First-principles data

crystal; system; theory; remark; relaxation volume (charge +2, Fermi level at the valence band top) [Å³]; relaxation volume (charge +2, Fermi level at the conduction band bottom) [Å³]; slope of the formation energy with tensile biaxial strain in the (001) plane (charge +2, Fermi level at the valence band top) [meV/%]; slope of the formation energy with tensile strain under uniaxial stress along [100] (charge +2, Fermi level at the valence band top) [meV/%]
4H-SiC; interstitial Fe atom, in its lowest form at each charge; r²SCAN; not checked against measurements; 5.5; 6.2; -247; -99